{"formula": "Ni3PtCoFeV2", "sg": "Imm2, no. 44", "xc": "GGA-PBEsol", "volume per atom [Å³/atom]": 11.6}